First-principles data

Sr2CuAgP2 [P-6m2] by SCAN (remark: doubtful: the gap is so narrow that the bands may be inverted) → hole effective mass mh* harmonically averaged over directions 0.129 m_e
KLaTl2I6 [R3] by r²SCAN → hole effective mass mh* harmonically averaged over directions 1.110 m_e
SnSrNa₂Br₆ [R3] by r²SCAN (remark: doubtful: two programs disagree under PBEsol) → hole effective mass mh* harmonically averaged over directions 4.773 m_e
Be₅SSe₄ [R3m] by r²SCAN → hole effective mass mh* harmonically averaged over directions 0.411 m_e
Al₂Au₂S₃Se [C2] by GGA-PBEsol → hole effective mass mh* harmonically averaged over directions 0.635 m_e, GH 18.94 GPa, aggregate Young's modulus Y (VRH) 50.60 GPa, νH 0.336, longitudinal wave speed cL in a polycrystal 3.512 km s⁻¹
AlIn₂ScN₄ [Amm2] by r2SCAN+rVV10 (remark: doubtful) → hole effective mass mh* harmonically averaged over directions 1.157 m_e
Ta₂BaSe₆ [P3̄1m] by v2-sregTM → hole effective mass mh* harmonically averaged over directions 0.521 m_e
HgCd₃S₃Te [R3m] by GGA-PBEsol (remark: doubtful: the gap is so narrow that the bands may be inverted) → hole effective mass mh* harmonically averaged over directions 0.119 m_e
PbHf₂Sr₃O₉ [P3̄m1] by TM → hole effective mass mh* harmonically averaged over directions 1.226 m_e
Pb₃CdSe₂STe [Cm] by LAK (remark: doubtful) → hole effective mass mh* harmonically averaged over directions 0.636 m_e
SrCaS6 [P-4] by optB88-vdW (remark: doubtful) → hole effective mass mh* harmonically averaged over directions 1.291 m_e
In3Ga2P2Sb3 [C2] by r²SCAN → hole effective mass mh* harmonically averaged over directions 0.085 m_e
InScYN₃ [Imm2] by GGA-PBEsol (remark: doubtful) → hole effective mass mh* harmonically averaged over directions 0.620 m_e
AlScGa₆O₁₂ [R3̄] by BEEF-vdW → hole effective mass mh* harmonically averaged over directions 2.547 m_e, GH 65.76 GPa, aggregate Young's modulus Y (VRH) 176.1 GPa, elastic modulus C11 268.8 GPa, elastic modulus C12 131.3 GPa, elastic modulus C13 144.3 GPa
Be₂Rb₂BrCl₅ [Cm] by r²SCAN → hole effective mass mh* harmonically averaged over directions 2.008 m_e, Γ-point frequency of the computational cell's topmost phonon branch 631.8 cm⁻¹, energy of mixing ΔE_mix (reference states: RbBeCl₃ and RbBeBr₃, both in space group Cmc21) 5.506 meV atom⁻¹
MgCdSi2S6 [R3] by r²SCAN → hole effective mass mh* harmonically averaged over directions 0.698 m_e, Γ-point frequency of the computational cell's topmost phonon branch 454.4 cm⁻¹, energy of mixing ΔE_mix (reference states: MgSiS₃ and CdSiS₃, both in space group R3̄) 3.889 meV atom⁻¹